Relaxed structures from a DFT study of Mn on Al's site at the Al core of the 30° Shockley partial in AlAs (F-43m)

They can include metastable forms and reference structures, such as a clean host or a free molecule. Learned potentials proposed many of the starting structures, and made any amorphous part.

The defect in the dipole's cell (Al287As288Mn, charge -1, net moment 5 μB), relaxed in r2SCAN:
576
Lattice="21.4726 -19.6914 0.9582 20.3661 19.6914 -0.876 0 0 16.0645" pbc="T T T"
As 12.514 9.417 -0.373
Al 14.851 10.231 -0.252
Al 28.768 10.235 -0.317
As 17.219 6.141 -0.204
As 24.188 6.13 -0.177
Al 26.501 6.947 -0.234
Al 19.546 6.951 -0.172
As 19.515 9.409 -0.186
As 26.462 9.408 -0.237
Al 21.836 10.223 -0.183
As 14.878 12.692 -0.226
Al 17.209 13.511 -0.153
Al 24.148 13.501 -0.178
Al 17.289 3.686 -0.137
Al 24.268 3.667 -0.119
As 21.835 12.683 -0.147
As 17.275 15.971 -0.065
As 24.17 15.961 -0.101
Al 15.239 0.417 0.039
Al 22.072 0.396 0.032
Al 19.606 16.807 -0.043
As 12.993 -0.459 0.126
Al 26.901 -2.833 0.234
Al 13.015 -2.923 0.28
As 29.342 -6.949 0.388
As 31.686 -3.599 0.379
Al 10.743 -6.308 0.463
Al 31.671 -6.073 0.477
As 10.778 -3.895 0.47
As 8.4 -7.012 0.591
Al 6.101 -2.898 0.71
Al 34.035 -2.822 0.828
As 6.15 -0.424 0.85
Al 3.911 0.447 0.956
As 41.28 -0.421 1.063
Al 38.976 0.409 1.126
As 34.201 -0.378 1.218
As 4.235 2.89 1.206
Al 6.595 3.691 1.272
As 6.653 6.151 1.374
Al 34.521 3.737 1.467
As 34.579 6.192 1.506
As 32.219 3.001 1.615
Al 8.999 6.941 1.555
Al 29.95 7.003 1.647
Al 11.347 10.269 1.612
As 11.44 2.821 1.665
As 13.708 6.139 1.711
As 29.937 9.454 1.673
As 9.597 -0.612 1.756
Al 13.765 3.681 1.785
Al 27.733 3.689 1.801
As 20.709 6.132 1.843
As 27.654 6.157 1.776
Al 23.029 6.945 1.831
Al 16.041 6.955 1.791
As 16.023 9.414 1.768
As 22.993 9.405 1.821
Al 18.352 10.229 1.82
Al 25.307 10.22 1.78
As 25.297 12.678 1.813
As 18.458 2.861 1.894
As 25.424 2.855 1.895
Al 20.781 3.674 1.904
As 18.366 12.689 1.856
Al 20.688 13.51 1.872
Al 23.058 16.806 1.934
As 30.077 -0.496 1.951
Al 25.553 0.388 1.998
As 20.741 15.971 1.957
As 16.304 -0.415 2.103
As 23.238 -0.421 2.054
Al 11.787 0.406 2.055
Al 18.609 0.408 2.056
As 18.757 -16.818 2.204
Al 21.069 -15.987 2.167
As 21.14 -13.527 2.245
As 21.078 -3.693 2.183
Al 16.438 -2.872 2.211
Al 23.398 -2.874 2.184
Al 16.518 -12.696 2.305
Al 23.462 -12.706 2.255
As 16.528 -10.238 2.331
As 23.488 -10.247 2.283
Al 18.84 -9.423 2.285
Al 25.816 -9.429 2.328
As 18.82 -6.966 2.269
As 25.809 -6.974 2.299
Al 21.137 -6.149 2.251
As 14.139 -3.706 2.308
As 28.101 -3.694 2.276
Al 30.439 -2.843 2.347
Al 32.181 0.644 2.304
Al 14.18 -6.166 2.35
Al 28.137 -6.141 2.371
Al 9.564 -3.014 2.396
As 30.495 -10.275 2.471
Al 11.891 -9.453 2.462
As 11.879 -7.002 2.495
As 32.84 -6.948 2.518
Al 7.239 -6.205 2.611
Al 35.182 -6.157 2.73
As 7.253 -3.752 2.667
Al 7.501 0.419 2.736
As 35.241 -3.698 2.815
Al 37.59 -2.884 2.909
As 2.844 -0.42 2.973
Al 0.551 0.421 3.03
As 37.813 -0.429 3.11
Al 35.503 0.371 3.204
As 7.818 2.828 3.265
As 35.657 2.855 3.435
Al 33.424 6.988 3.534
Al 10.188 3.596 3.606
As 10.181 6.078 3.593
As 12.514 9.415 3.644
Al 31.134 3.807 3.658
As 31.097 6.248 3.653
Al 12.512 6.942 3.696
Al 28.777 10.246 3.695
As 28.882 2.84 3.807
As 14.944 2.857 3.833
As 17.213 6.133 3.814
As 24.19 6.135 3.839
Al 19.541 6.947 3.845
Al 26.5 6.965 3.781
As 19.516 9.408 3.83
As 26.467 9.424 3.781
Al 14.849 10.235 3.765
Al 21.838 10.226 3.834
As 14.87 12.698 3.792
Al 24.163 13.511 3.837
As 21.948 2.858 3.923
Al 17.279 3.675 3.884
Al 24.263 3.672 3.888
As 21.847 12.689 3.868
Al 17.202 13.512 3.866
As 24.218 15.977 3.912
Al 29.012 0.348 3.962
Al 22.086 0.401 4.044
As 17.259 15.972 3.959
Al 19.588 16.805 3.977
As 19.786 -0.42 4.061
As 26.688 -0.423 4.051
Al 15.084 0.409 4.078
As 22.221 -16.809 4.169
Al 17.591 -15.998 4.225
Al 24.55 -15.98 4.179
As 17.606 -3.697 4.215
As 24.576 -3.696 4.217
Al 19.914 -2.875 4.182
Al 26.904 -2.866 4.246
As 12.746 -0.427 4.191
As 17.665 -13.531 4.297
As 24.625 -13.521 4.266
Al 19.978 -12.707 4.261
Al 26.958 -12.705 4.331
As 19.999 -10.245 4.291
As 26.995 -10.242 4.349
Al 22.319 -9.425 4.287
As 15.352 -6.976 4.342
As 22.305 -6.967 4.268
Al 17.66 -6.154 4.279
Al 24.631 -6.15 4.292
Al 12.957 -2.882 4.301
As 13.066 -10.257 4.438
Al 15.371 -9.432 4.35
As 29.345 -6.949 4.403
As 31.72 -3.617 4.41
Al 29.331 -9.421 4.455
Al 10.688 -6.149 4.487
Al 31.681 -6.091 4.503
As 10.644 -3.656 4.501
As 8.393 -6.99 4.606
Al 6.173 -2.896 4.721
Al 34.087 -2.859 4.835
As 6.437 -0.43 4.816
Al 4.095 0.416 4.942
Al 32.285 0.672 4.889
As 41.215 -0.422 5.09
Al 38.917 0.412 5.157
As 4.266 2.873 5.213
As 34.425 -0.449 5.253
Al 6.613 3.68 5.271
As 6.662 6.143 5.378
Al 34.563 3.752 5.47
As 34.59 6.203 5.525
As 32.276 3.006 5.647
Al 9.004 6.939 5.565
Al 11.349 10.263 5.631
As 11.395 2.791 5.706
As 13.695 6.119 5.73
Al 29.946 7.012 5.676
As 29.933 9.459 5.691
Al 13.741 3.655 5.811
Al 27.721 3.674 5.8
As 27.656 6.142 5.777
Al 16.032 6.945 5.807
Al 23.028 6.944 5.846
As 16.02 9.406 5.781
As 22.991 9.403 5.838
Al 18.349 10.225 5.834
Al 25.305 10.217 5.799
As 25.291 12.674 5.836
As 18.463 2.861 5.908
As 25.413 2.857 5.905
Al 20.784 3.675 5.92
As 20.709 6.133 5.859
As 18.367 12.685 5.867
Al 20.689 13.509 5.883
Al 23.063 16.812 5.935
As 30.29 -0.362 5.979
Al 18.621 0.408 6.043
Al 25.537 0.397 6.038
As 20.747 15.971 5.962
As 16.322 -0.422 6.057
As 23.232 -0.423 6.073
As 18.743 -16.815 6.219
Al 21.059 -15.984 6.184
As 21.077 -3.692 6.206
Al 16.438 -2.878 6.21
Al 23.397 -2.876 6.206
As 21.137 -13.523 6.262
Al 16.528 -12.688 6.32
Al 23.459 -12.696 6.272
As 23.491 -10.237 6.299
Al 18.843 -9.42 6.304
Al 25.821 -9.418 6.345
As 18.82 -6.962 6.291
As 25.821 -6.957 6.315
Al 14.183 -6.173 6.35
Al 21.138 -6.148 6.271
As 14.139 -3.715 6.286
As 28.128 -3.664 6.29
Al 30.46 -2.791 6.331
Al 11.656 0.392 6.273
As 16.531 -10.232 6.352
Al 11.891 -9.459 6.445
As 11.881 -7.01 6.441
Al 28.154 -6.126 6.386
As 30.497 -10.278 6.486
As 32.842 -6.956 6.543
Al 7.234 -6.217 6.639
Al 9.536 -3.011 6.633
As 7.23 -3.769 6.722
Al 35.182 -6.16 6.758
As 35.234 -3.701 6.86
Al 37.581 -2.879 6.937
As 2.872 -0.412 6.917
Al 0.573 0.422 6.997
Al 7.367 0.443 6.959
As 37.778 -0.421 7.167
As 9.539 -0.604 7.256
Al 35.474 0.429 7.29
As 7.779 2.862 7.303
As 35.664 2.891 7.465
Al 10.165 3.613 7.637
As 10.173 6.09 7.612
Al 33.422 7.002 7.55
Al 31.117 3.764 7.656
As 31.106 6.217 7.662
Al 12.51 6.941 7.713
As 12.517 9.412 7.66
Al 28.767 10.232 7.715
As 14.965 2.859 7.846
As 28.851 2.886 7.824
As 17.217 6.142 7.829
Al 26.501 6.94 7.795
As 19.513 9.41 7.846
As 26.463 9.402 7.794
Al 14.853 10.228 7.781
Al 21.834 10.224 7.85
As 14.881 12.69 7.807
Al 29.041 0.434 7.92
As 21.947 2.855 7.941
Al 17.287 3.687 7.896
Al 24.264 3.67 7.913
As 24.186 6.13 7.855
Al 19.543 6.952 7.86
As 21.834 12.684 7.885
Al 17.211 13.51 7.879
Al 24.146 13.504 7.854
As 24.169 15.963 7.931
As 26.733 -0.407 8.043
As 17.279 15.969 7.968
Al 19.609 16.807 7.99
As 19.76 -0.415 8.082
Al 15.236 0.417 8.072
Al 22.074 0.398 8.067
As 22.228 -16.809 8.175
Al 17.604 -15.989 8.249
Al 24.558 -15.981 8.182
As 17.59 -3.689 8.233
As 24.589 -3.686 8.232
Al 19.903 -2.871 8.2
As 12.991 -0.46 8.159
As 17.669 -13.524 8.316
As 24.629 -13.522 8.272
Al 19.982 -12.702 8.279
Al 26.964 -12.713 8.34
As 20.004 -10.241 8.307
Al 22.324 -9.421 8.305
As 22.313 -6.963 8.285
Al 17.651 -6.148 8.297
Al 24.639 -6.143 8.309
Al 13.014 -2.924 8.313
Al 26.917 -2.856 8.264
As 26.996 -10.247 8.362
Al 15.361 -9.425 8.368
As 15.337 -6.966 8.361
As 29.343 -6.95 8.421
As 31.695 -3.6 8.416
As 13.047 -10.231 8.455
Al 29.331 -9.423 8.47
Al 10.742 -6.31 8.496
Al 31.674 -6.082 8.514
As 10.777 -3.897 8.502
As 8.399 -7.014 8.623
Al 6.101 -2.898 8.742
Al 34.049 -2.822 8.859
As 6.149 -0.424 8.882
Al 3.91 0.448 8.988
As 41.286 -0.421 9.093
As 34.227 -0.379 9.241
Al 38.985 0.411 9.155
As 4.235 2.891 9.238
Al 6.595 3.691 9.305
As 6.653 6.151 9.406
Al 34.542 3.747 9.5
As 34.584 6.199 9.539
Al 8.999 6.94 9.588
Al 11.349 10.263 9.643
As 11.44 2.82 9.698
As 32.235 3.03 9.653
As 13.708 6.138 9.744
Al 29.952 7.005 9.688
As 29.936 9.454 9.706
As 9.596 -0.613 9.789
Al 13.765 3.68 9.818
As 27.66 6.143 9.798
Al 16.041 6.954 9.825
As 16.024 9.413 9.802
Al 25.305 10.223 9.807
As 25.296 12.68 9.843
As 18.457 2.862 9.925
As 25.422 2.858 9.928
Al 20.779 3.675 9.937
Al 27.73 3.677 9.863
As 20.707 6.133 9.875
Al 23.027 6.945 9.864
As 22.992 9.405 9.852
Al 18.352 10.229 9.854
As 18.366 12.689 9.89
Al 20.688 13.51 9.905
As 30.09 -0.421 9.952
As 20.741 15.971 9.991
Al 23.058 16.807 9.968
As 16.302 -0.415 10.134
As 23.261 -0.419 10.077
Al 11.785 0.406 10.087
Al 18.608 0.408 10.088
Al 25.576 0.4 10.055
As 18.76 -16.816 10.235
Al 21.072 -15.984 10.199
As 21.083 -3.689 10.216
Al 16.438 -2.872 10.243
Al 23.404 -2.872 10.223
As 21.143 -13.524 10.277
Al 16.524 -12.691 10.337
Al 23.464 -12.703 10.287
As 23.491 -10.243 10.315
Al 18.843 -9.42 10.318
As 18.823 -6.962 10.301
As 25.814 -6.965 10.333
Al 21.141 -6.145 10.285
As 14.138 -3.706 10.34
As 28.104 -3.682 10.314
Al 32.231 0.676 10.309
As 16.53 -10.234 10.363
Al 25.819 -9.424 10.36
Al 14.179 -6.167 10.382
Al 28.145 -6.137 10.406
Al 9.563 -3.015 10.428
Al 30.431 -2.82 10.355
As 30.496 -10.276 10.504
Al 11.891 -9.454 10.495
As 11.878 -7.003 10.527
As 32.845 -6.955 10.548
Al 7.239 -6.205 10.642
As 7.253 -3.752 10.699
Al 35.185 -6.159 10.761
As 35.245 -3.7 10.847
Al 7.5 0.418 10.768
Al 37.594 -2.884 10.94
As 2.843 -0.42 11.006
As 37.827 -0.43 11.138
Al 0.55 0.421 11.064
Al 35.521 0.372 11.235
As 7.818 2.828 11.298
As 35.662 2.856 11.47
Al 10.188 3.595 11.639
As 10.181 6.078 11.625
Al 33.427 6.992 11.57
Al 31.139 3.813 11.706
As 31.1 6.253 11.691
Al 12.512 6.941 11.729
As 12.514 9.415 11.677
Al 28.777 10.247 11.728
As 17.213 6.133 11.847
Al 26.498 6.97 11.804
As 26.466 9.428 11.804
Al 14.849 10.235 11.798
As 14.869 12.699 11.825
As 14.944 2.857 11.866
As 28.883 2.857 11.859
Al 17.279 3.675 11.916
Al 24.262 3.671 11.934
As 24.19 6.134 11.868
Al 19.541 6.948 11.878
As 19.516 9.408 11.862
Al 21.838 10.226 11.866
As 21.847 12.689 11.901
Al 17.201 13.513 11.899
Al 24.163 13.511 11.869
As 24.218 15.977 11.945
Al 29.022 0.369 12.021
As 21.948 2.858 11.952
As 17.258 15.972 11.993
Al 19.587 16.805 12.01
As 19.791 -0.419 12.086
As 26.701 -0.413 12.099
Al 15.084 0.409 12.11
Al 22.093 0.401 12.072
As 22.221 -16.808 12.202
Al 24.55 -15.979 12.212
As 17.607 -3.696 12.247
Al 19.916 -2.873 12.215
As 12.746 -0.427 12.223
Al 17.595 -15.997 12.258
As 17.667 -13.529 12.329
As 24.626 -13.52 12.298
Al 19.98 -12.705 12.293
As 20.001 -10.243 12.323
Al 22.321 -9.423 12.32
As 22.308 -6.964 12.301
Al 17.661 -6.152 12.311
Al 24.634 -6.146 12.329
As 24.58 -3.691 12.253
Al 12.957 -2.882 12.333
Al 26.908 -2.857 12.295
Al 26.959 -12.703 12.363
As 26.995 -10.24 12.381
Al 15.372 -9.43 12.383
As 15.353 -6.975 12.374
As 29.346 -6.944 12.438
As 31.714 -3.609 12.42
As 13.067 -10.254 12.471
Al 29.331 -9.417 12.488
Al 10.688 -6.148 12.52
Al 31.682 -6.085 12.522
As 10.644 -3.655 12.533
As 8.393 -6.989 12.638
Al 6.173 -2.896 12.754
As 6.436 -0.43 12.848
Al 34.083 -2.857 12.861
Al 32.305 0.648 12.886
Al 4.094 0.416 12.975
As 41.214 -0.422 13.125
Al 38.914 0.412 13.194
As 4.266 2.873 13.245
As 34.448 -0.453 13.276
Al 6.613 3.681 13.304
As 6.662 6.144 13.41
Al 34.553 3.749 13.503
As 34.592 6.202 13.558
Al 9.003 6.94 13.597
As 11.396 2.791 13.739
As 32.276 2.984 13.68
Al 29.946 7.017 13.716
As 29.935 9.465 13.724
Al 11.347 10.268 13.66
Al 13.741 3.656 13.844
As 13.696 6.12 13.764
As 27.647 6.173 13.798
Al 16.032 6.945 13.84
As 16.02 9.407 13.814
Al 25.306 10.216 13.829
As 18.465 2.861 13.939
As 25.416 2.855 13.939
Al 27.716 3.713 13.853
As 20.711 6.132 13.891
Al 23.031 6.943 13.879
As 22.992 9.403 13.869
Al 18.35 10.225 13.867
As 18.367 12.686 13.901
As 25.292 12.673 13.866
Al 20.689 13.509 13.916
As 30.346 -0.36 13.956
Al 20.786 3.673 13.953
As 20.746 15.971 13.995
Al 23.063 16.811 13.968
As 16.325 -0.421 14.087
As 23.227 -0.421 14.097
Al 18.624 0.407 14.072
Al 25.539 0.389 14.105
Al 21.058 -15.984 14.217
As 21.078 -3.692 14.238
Al 16.439 -2.877 14.242
Al 23.398 -2.872 14.245
As 18.742 -16.816 14.254
As 21.137 -13.523 14.294
Al 23.459 -12.696 14.304
As 23.492 -10.237 14.331
Al 18.843 -9.42 14.336
As 18.82 -6.963 14.323
As 25.824 -6.956 14.349
Al 21.137 -6.148 14.304
As 14.14 -3.713 14.317
As 28.13 -3.651 14.331
Al 30.462 -2.762 14.342
Al 11.657 0.393 14.305
Al 16.528 -12.689 14.353
As 16.531 -10.232 14.384
Al 25.821 -9.416 14.378
Al 14.184 -6.171 14.382
Al 28.155 -6.112 14.421
As 30.497 -10.276 14.517
Al 11.892 -9.455 14.478
As 11.882 -7.006 14.473
As 32.838 -6.95 14.569
Al 7.234 -6.216 14.672
Al 9.536 -3.01 14.666
Al 35.178 -6.157 14.789
As 7.231 -3.768 14.754
As 35.226 -3.698 14.893
Al 37.574 -2.877 14.97
As 2.871 -0.413 14.95
Al 0.57 0.421 15.032
Al 7.367 0.443 14.991
As 37.767 -0.419 15.204
As 9.54 -0.603 15.289
Al 35.459 0.429 15.331
As 7.78 2.863 15.335
As 35.657 2.89 15.498
As 10.173 6.091 15.644
Al 33.425 7.009 15.582
Al 10.165 3.614 15.669
Al 31.089 3.762 15.684
As 31.119 6.221 15.692
Al 12.509 6.945 15.745
As 28.833 2.94 15.841
Mn 29.059 0.447 15.938
As 14.967 2.859 15.878
As 21.948 2.854 15.973
As 19.757 -0.416 16.113
As 26.701 -0.415 16.092
As 22.227 -16.81 16.208
Al 24.557 -15.982 16.215
Al 19.902 -2.871 16.232
Al 17.597 -15.992 16.283
As 17.667 -13.527 16.349
As 24.628 -13.522 16.305
Al 19.979 -12.706 16.312
As 20.001 -10.246 16.339
Al 22.32 -9.427 16.337
As 22.306 -6.971 16.317
Al 24.63 -6.151 16.342
Al 17.651 -6.147 16.329
As 17.589 -3.689 16.265
As 24.582 -3.702 16.265
Al 26.963 -12.713 16.372
As 26.996 -10.248 16.394
Al 15.364 -9.422 16.4
As 15.338 -6.964 16.393
As 13.051 -10.225 16.487
Al 29.33 -9.421 16.501
